{"compound": "Pb3SnS4", "space_group": "P21/m", "system": "(010) surface, 6.2 Å film", "method": "r²SCAN", "EA [eV]": 3.71}
{"compound": "La₂STe₂(010)", "space_group": "Cmc2₁", "system": "8.8 Å thick layer", "method": "N12-SX", "EA [eV]": 2.10}
{"compound": "MgBa₂S₂I₂(100)", "space_group": "I4/mmm", "system": "7.4 Å thick layer", "method": "r²SCAN", "EA [eV]": 2.30}
{"compound": "ZrS₂Br₂", "space_group": "C2/m", "system": "sheet, layer count 2", "method": "r2SCAN+D3(BJ)", "EA [eV]": 4.57}
{"compound": "ZnCu₂Sr₂O₂Se₂(100)", "space_group": "I4/mmm", "system": "4.0 Å thick layer", "method": "HSE", "EA [eV]": 2.58}
{"compound": "TlLuS₂(11-20)", "space_group": "R-3m", "system": "5.8 Å thick layer", "method": "r²SCAN", "EA [eV]": 3.13}
{"compound": "BiLiF₄(101)", "space_group": "I4₁/a", "system": "14.3 Å thick layer", "method": "SCAN+rVV10", "EA [eV]": 2.01}
{"compound": "ordered Hf₀.₇₅Ti₀.₂₅SSe", "system": "sheet", "method": "sX-LDA", "remark": "doubtful", "EA [eV]": 5.45}
{"compound": "Sr2ZnO3", "space_group": "C2/c", "system": "(001) surface, 17.7 Å film", "method": "DFT-LDA", "EA [eV]": 2.71}
{"compound": "PdCl₂", "system": "neutral palladium on the chlorine site (PdCl) in a sheet, calculated in a cell of 36 atoms", "method": "r²SCAN", "remark": "doubtful", "EA [eV]": 5.85}
{"compound": "Mg₂RaS₃(010)", "space_group": "Immm", "system": "5.2 Å thick layer", "method": "r²SCAN", "EA [eV]": 2.04}
{"compound": "Cd2HgSe2Te", "space_group": "Cm", "system": "(010) surface, 6.6 Å film", "method": "r²SCAN", "EA [eV]": 4.07}
{"compound": "Ge₂BiSb₃Te₈", "space_group": "Pm", "system": "sheet, layer count 1", "method": "LAK", "remark": "doubtful", "EA [eV]": 4.50}
{"compound": "AlGa₄InSb₆(010)", "space_group": "Cm", "system": "13.1 Å thick layer", "method": "r²SCAN", "EA [eV]": 3.90}
{"compound": "Li₄OBr₂(100)", "space_group": "I4/mmm", "system": "7.8 Å thick layer", "method": "HSE12s", "EA [eV]": 1.52}
{"compound": "ordered Rb₀.₈K₀.₂F(110)", "space_group": "I4/m", "system": "12.4 Å thick layer", "method": "r2SCAN+rVV10", "EA [eV]": 0.41}